Computed values

rev-vdW-DF2//r²SCAN+rVV10 predicts that the reaction [C5H7O2]* + Hf(NMe2)4 → NMe2* + [C5H7O2]Hf(NMe2)3* (Hf(NMe2)4 = tetrakis(dimethylamido)hafnium) at a full inhibitor layer of acetylacetone (enol) (bound by Hacac → C5H7O2* + ½ H2; 2.7 per nm²) on bare Cu(111) (1.48 nm² cell) (remark: not checked against measurements; an unconfirmed saddle; includes a rearrangement of the surface) has an activation energy Ea referenced to the adsorbed state of 0.81 eV. r²SCAN+rVV10 predicts that H₂O-adsorbed hydroxylated m-ZrO₂ (-111) surface, 4.5 bridging OH groups/nm² (intact molecule, surface coverage 0.75 nm^-2) (remark: a bond of the surface opens) has an E_def,surf of 0.39 eV, an adsorbate strain energy (distortion/interaction analysis) of 0.14 eV, an adsorbate-slab interaction energy, excluding deformation energies of -1.76 eV, a nonlocal dispersion contribution to the adsorption energy of -0.11 eV, an adsorption ΔZPE of 0.10 eV and a highest harmonic ν̃ of the adsorbate of 3792 cm-1. HSE06 + one-dimensional multiphonon theory predicts that interstitial Mn in zinc-blende SiGe (F-43m) (an ordered alloy, net spin 4 μB at charge +1 and 3 μB at charge 0) (remark: the spin is unsure; from an extrapolated curve; near or past the s-wave limit, so it only shows fast capture; such values missed their lab check badly, and real capture can be far faster) has a direct NMP electron capture cross section, 300 K, charge state +1 of 3.3e-13 cm², a direct NMP electron capture cross section, 150 K, charge state +1 of 8e-13 cm², a direct NMP electron capture cross section, 450 K, charge state +1 of 1.9e-13 cm², a direct multiphonon electron capture coefficient at 300 K for the defect in charge state +1 of 6.7e-06 cm³/s and an activation energy of the electron capture cross-section near 300 K, charge state +1 of -0.03 eV. rev-vdW-DF2 predicts that the reaction Mo((CH3)3CNH)((CH3)3CN)(NH3)* → Mo((CH3)3CNH2)((CH3)3CN)(NH2)* on Mo/N-terminated β-Mo2N(001) (remark: this method missed its lab check; the program warned about an electronic state; further bonds break past the saddle) has a transition-state energy relative to the adsorbed reactant of 1.21 eV. HSE06 band edges on the r²SCAN+rVV10 line-up predicts that a short-circuited metal-insulator-metal stack (metal: Pt(111), insulator: wurtzite AlN(0001)) (8-cation-plane slab, fcc Pt epitaxially strained to the slab, atomically abrupt contacts, no domain walls) (remark: this method missed its lab check; an electrode reconstructed) has a Schottky barrier for electrons ΦBn (P away from the contact) of 3.57 eV, an electron Schottky barrier height with polarization pointing toward the interface of 3.56 eV, a hole injection barrier at the electrode from which the polarization points away of 2.09 eV and a hole barrier height for polarization directed toward the interface of 2.10 eV. HSE06 on r²SCAN geometries gives an O atom (bonded to 2 In and 1 Zn; 3.17 Å from the defect) at interstitial H (charge -1; as H on metal; nearest metals Zn at 1.7 Å, In at 2.0 Å, Zn at 2.7 Å, In at 2.8 Å and In at 3.2 Å) in amorphous In-Zn oxide (In:Zn = 2:1) (remark: such values missed their lab check; a learned potential made the glass; usually not the lowest form at this charge) a ¹⁷O C_Q of 3.03 MHz. harmonic transition-state theory on rev-vdW-DF2 predicts that the reaction RuCp2* → Ru(Cp)* + (Cp)* on Ru(0001) precovered with 10.1 H per nm² (1.59 nm² of surface per periodic cell) (remark: this method missed its lab check on clean surfaces' barriers; the search may have missed a lower arrangement of the layer; DFT didn't follow the whole path; may be too fast, as any rise to the separated fragments isn't counted) has a log10 of the forward rate constant in s⁻¹ at 200 °C of -0.9, a log10 of the forward rate constant in s⁻¹ at 300 °C of 1.4, a log10 of the forward rate constant in s⁻¹ at 400 °C of 3.0 and a base-10 logarithm of the reaction probability per incident gas molecule at 300 °C, if not blocked by the layer of -7.4. HSE06 on r²SCAN geometries gives an O atom (bonded to 1 In, 2 Ga and 1 Zn; 2.87 Å from the defect) at an O vacancy (charge +2; the missing O was bonded to 1 In, 1 Ga and 1 Zn; nearest metals In at 2.4 Å, Zn at 2.4 Å, Ga at 3.2 Å, Ga at 3.3 Å and In at 3.4 Å) in amorphous indium gallium zinc oxide with an atomic ratio of In:Ga:Zn = 1:3:2 (remark: such values missed their lab check; a learned potential made the glass; includes a lasting rearrangement of the glass) a ¹⁷O C_Q of -3.16 MHz. PBE0-D3(BJ) gives the gas-phase reaction TeH(NCO) → Te + HNCO (remark: not checked against measurements; the products need a change of spin) a one-step enthalpic barrier at 298 K of 161.2 kJ mol⁻¹ and an activation entropy ΔS‡ at T = 298 K and p = 1 bar for a single step of -2 J/(mol K). r²SCAN predicts that an O vacancy near the interface of amorphous SiO2 on amorphous InGaZnO4 (3.0 Å into the amorphous SiO2 from interface 2, at a site bonded to 2 Si) (remark: one site in one model; one charge is only metastable; not converged with the cell's size; the same calculation in HSE06 missed its lab check) has an ε(+2/+1) − E_VBM, a-InGaZnO₄ of 4.67 eV and an ε(+2/0) − E_VBM, a-InGaZnO₄ of 3.17 eV. RPBE//r²SCAN+rVV10 predicts that the etch step (*O)(*Si)(*SiCl)SiCl + Cl2(g) → (*O)(*Si)SiCl2 + *SiCl2 (Cl2 breaking the Si-Si dimer bond; O inserted in one of its back bonds) on Cl/Si(100)-(2×1) with Cl-Si-Si-Cl dimers (computational cell spanning 1.18 nm² in the surface plane) (remark: not checked against measurements; the molecule's second half may instead land elsewhere or escape) has a product energy minus the sum of the isolated reactant energies of -0.78 eV. rev-vdW-DF2 predicts that the (103) facet of tetragonal Al₃Ti (I4/mmm, no. 139) (outer planes as cut: Al/Al/Ti/Al at depths of 0.0/0.6/1.1/1.7 Å, axes: 3.8 × 3.8 × 8.6 Å) (remark: not checked against measurements) has a surface energy (at mid-range chemical potentials) of 1.86 J m⁻², a surface energy (Al-poor limit) of 1.90 J m⁻² and a surface energy (Al-rich limit) of 1.81 J m⁻². binary-encounter-Bethe (BEB) theory on Hartree-Fock orbitals with an ωB97M-V threshold predicts that gaseous RhBr4 (name: rhodium tetrabromide) (remark: not checked against measurements; its ionization threshold is unsure; Hartree-Fock's electronic state may differ from DFT's) has a total ionisation cross section σ_ion for 10 eV electrons of 0.0233 Å², a total ionisation cross section σ_ion for 12 eV electrons of 0.478 Å², a total ionisation cross section σ_ion for 15 eV electrons of 3.13 Å², a total ionisation cross section σ_ion for 20 eV electrons of 7.83 Å², a total ionisation cross section σ_ion for 30 eV electrons of 13.7 Å² and a total ionisation cross section σ_ion for 50 eV electrons of 18.1 Å². PBE0-D3(BJ) predicts that the gas-phase reaction SI → S + I (remark: not checked against measurements; spin-orbit coupling is treated only roughly) has a bond-breaking enthalpy at 298 K of 228.6 kJ mol⁻¹ and an entropy of reaction, ΔS_rxn (T = 298 K, P = 1 bar) of 97 J/(mol K). rev-vdW-DF2 gives HI on p(2×2)-O/Ir(111), 0.25 ML O in fcc hollows (coverage 0.98 per nm², reacted: split into I (on Ir) and H (on O), 1 I-H bond opened) (remark: not checked against measurements; other products may be lower) a reactive adsorption energy relative to the gas-phase molecule (negative = exothermic) of -1.99 eV. ωB97M-V//r²SCAN+rVV10 predicts that the reaction O-H* + O-GaEt2* → (O)2GaEt* + C2H6 (later ligand exchange; following O-H* + GaEt3 → O-GaEt2* + C2H6; the grafted Ga is bonded to one O and one OH of the surface) on amorphous SiO₂ surface bearing 4.1 OH groups per nm² (cell cross-section 1.45 nm² parallel to the surface) (remark: r2SCAN+rVV10 missed its lab check on barriers; one patch of a glass that a learned potential made) has an energy barrier of 1.22 eV and a reverse barrier from the adsorbed products of 1.75 eV. LAK on r²SCAN geometries gives an O atom (bonded to 4 In; 3.84 Å from the defect) at an O vacancy (charge +2; the missing O was bonded to 2 In and 1 Zn; nearest metals In at 2.1 Å, Zn at 2.2 Å, In at 2.6 Å, In at 3.3 Å and In at 3.4 Å) in amorphous indium gallium zinc oxide with an atomic ratio of In:Ga:Zn = 10:1:1 (remark: such values missed their lab check; a learned potential made the glass) a ¹⁷O C_Q of 2.07 MHz. r²SCAN predicts that Mg and Hf co-doped wurtzite AlN (16.7% and 16.7% of cation sites, respectively) ((0001) film, +1% epitaxial strain, one Al₃₂Mg₈Hf₈N₄₈ SQS supercell) (remark: not checked against measurements) has an a of 3.272 Å and a cell length c of 4.992 Å. r²SCAN predicts that a Zn atom (bonded to 4 O; 3.32 Å from the defect) at interstitial H (charge -1; as H on metal; nearest metals Zn at 1.7 Å, In at 2.0 Å, Zn at 2.5 Å, Ga at 3.1 Å and Zn at 3.1 Å) in amorphous indium gallium zinc oxide with an atomic ratio of In:Ga:Zn = 1:1:2 (remark: such values missed their lab check; a learned potential made the glass; usually not the lowest form at this charge; the sign means little, as η is near 1) has a nuclear quadrupole coupling constant C_Q of ⁶⁷Zn of 15.3 MHz and a quadrupolar asymmetry parameter ηQ of 0.92. r²SCAN gives an O atom (bonded to 2 In and 1 Ga; 3.29 Å from the defect) at interstitial H (charge -1; as a hydroxyl; nearest metals Ga at 2.3 Å, In at 2.4 Å, In at 2.4 Å, Zn at 2.5 Å and Ga at 2.5 Å) in amorphous indium gallium zinc oxide with an atomic ratio of In:Ga:Zn = 2:2:1 (remark: not checked against measurements; a learned potential made the glass; it may ionize in a larger cell; metals trap two of the electrons, and in HSE06 such forms are almost never as stable as charge +1; without the cell's charged background, about 0.2 eV higher per unit of positive charge; with the core hole its sign may differ) a ΔEB(O 1s, initial state) with respect to the pristine-film O average of -0.22 eV and an initial-state ΔBE(O 1s) vs. the same atom without the defect of 0.23 eV. PBEsol on r²SCAN geometries predicts that As on N's site at the I2 stacking fault on (0001) in hexagonal AlN (P6₃mc, no. 186) (in the q = 0 charge state) (remark: not checked against measurements) has a segregation energy at the site closest to the fault plane (negative = bound) of -0.294 eV. binary-encounter-Bethe (BEB) theory on Hartree-Fock orbitals with an ωB97M-V threshold gives gaseous TaClBr2 (name: dibromochlorotantalum) (remark: not checked against measurements; Hartree-Fock's electronic state may differ from DFT's; a ground state's spin is unsure) a peak total electron-impact ionisation cross-section of 15.1 Å² and an electron energy at the ionization cross section maximum of 65 eV. r²SCAN with HSE06 band edges predicts that interstitial As in zinc-blende ZnSe (F-43m) (remark: a lower state may be missing; the guest may have taken a host atom's site; a charge may not be stable; a further charge may be stable) has a maximum stable charge state, q_max of 3 e. transition-state theory on HSE06-D3(BJ)//r²SCAN+rVV10 gives the etch step (*N)3SiF + HF(g) + H2O(g) → (*N)2SiF2 + *NH + H2O(g) (HF breaking the Si-N back bond, with H2O as the proton's relay) on amorphous Si3N4 with 4.3 NH2 and 4.3 NH per nm² (at a site where one Si atom starts bonded to F at 1.59, N at 1.73, N at 1.76, N at 1.78 Å, 1.16 nm² cell) (remark: r2SCAN+rVV10 missed its lab check on barriers; its edge-sharing tetrahedra may be unusually reactive; one patch of a glass that a learned potential made; one site of one small amorphous model; the surface is metastable, as it has a lower form) a base-10 logarithm of the forward rate constant in s⁻¹ at 25 °C, with the adsorbed state as the initial state of -9.9, a base-10 logarithm of the forward rate constant in s⁻¹ at 250 °C, with the adsorbed state as the initial state of 0.0 and a base-10 logarithm of the forward rate constant in s⁻¹ at 600 °C, with the adsorbed state as the initial state of 5.2. r²SCAN+rVV10 predicts that tetrakis(dimethylamido)titanium adsorbed on a full inhibitor layer of butanethiol (bound by BuSH + OH* → C4H9S* + H2O; 2.7 per nm²) on a-TiO₂ with an OH site density of 4.1 sites/nm² (cell footprint 1.46 nm²) (remark: not checked against measurements; one patch of a glass that a learned potential made) has an adsorption energy of the intact molecule, negative when bound of -1.58 eV. LAK on r²SCAN geometries gives an O atom (bonded to 2 Ga and 1 Zn; 2.81 Å from the defect) at an O vacancy holding two H (charge +2; as one H on metal and a hydroxyl; the missing O was bonded to 1 In and 2 Ga; nearest metals Ga at 1.7 Å, In at 2.2 Å, Ga at 2.5 Å, Zn at 3.0 Å and Ga at 3.5 Å) in low-density amorphous structure of InGaZnO₄ at 5.53 grams per cubic centimetre (remark: such values missed their lab check; a learned potential made the glass) a ¹⁷O C_Q of 4.44 MHz. r²SCAN gives Li on In's site in bixbyite In2O3 (Ia-3) (on the In site with 6 O neighbours at a mean 2.19 Å, net spin 1 μB at charge -1 and 0 μB at charge -2) (remark: one charge is never the lowest (negative U)) a ΔQ (-1/-2) of 2.46 amu^½ Å and a largest single-atom relaxation between charge states -1 and -2 of 0.16 Å. PBE0-D3(BJ) gives the gas-phase reaction GaEt3 + NH3 → GaEt2(NH2) + C2H6 a transition-state imaginary wavenumber (magnitude) of 1507 cm-1, a transition-state N-H bond length (bond being broken) of 1.320 Å, a transition-state Ga-C bond length (bond being broken) of 2.267 Å, a forming C-H bond length in the transition state of 1.429 Å and a forming Ga-N bond length in the transition state of 2.006 Å. r²SCAN+rVV10 predicts that a C atom (in C4F5; bonded to F and 2 C, and to Si of the surface) of reacted hexafluorobutadiene (split into C4F5 (on Ni and Si) and F (on Si)) on clean (010) face of orthorhombic NiSi (Pnma, shortest axis b) (surface coverage 0.89 nm⁻²) (remark: the thin slab distorts; the surface is metastable, as it has a lower form; other products may be lower) has a length of the C–F bond of 1.40 Å, a shortest C–C bond of 1.50 Å, a longest C-C bond distance of 1.54 Å, a C–Si(surf) bond length of 1.98 Å and a z − z(top heavy atom of the adsorbate-free surface) of 1.6 Å. r²SCAN gives the D022 Al3Nb(112) / 2.4 O atoms per nm² / D022 Al3Nb(112) junction (aligned leads with parallel close-packed rows, layers given bottom to top) (remark: an idealized interface) a ⟨q_Bader⟩ of interlayer O of -1.80 e, a d_min(O-Al) of 1.81 Å and a d_min(O-Nb) of 2.11 Å. r²SCAN predicts that F-doped amorphous In-Ga-O (one F_O, In:Ga = 1:2) (at an O site originally bonded to Ga at 1.85 Å, In at 2.12 Å, In at 2.19 Å, Ga at 2.21 Å, Fermi level at the conduction band minimum, against ½F2 and ½O2) (remark: a learned potential made the glass; not checked against measurements; one site in one model; the ion has left its site, so it's more like an interstitial near a neutral vacancy) has a formation energy at charge -1 of 1.05 eV. transition-state theory on r²SCAN+rVV10 (no better than guessing on published processes) predicts that the initial uptake of HfCl4 after the inhibitor isopropanol (100 Pa; a full layer wherever it stays) on bare W(110) against amorphous Si₃N₄ having 4.3 NH₂ and 4.3 NH sites per nm² (precursor pressure of 10 Pa) (remark: this method missed its lab check on sticking probabilities; first steps on ideal surfaces, not a film's selectivity; one patch of a glass that a learned potential made; the slab has a lower form; this approach missed its lab check on selectivity; uptake on Si3N4 is rough; uptake on W(110) is rough) has a log10 of the uptake selectivity for W(110) over Si₃N₄ (ratio of rates) at 150 °C of -10.0, a log10 of the uptake selectivity for W(110) over Si₃N₄ (ratio of rates) at 250 °C of -9.0 and a log10 of the uptake selectivity for W(110) over Si₃N₄ (ratio of rates) at 350 °C of -9.0.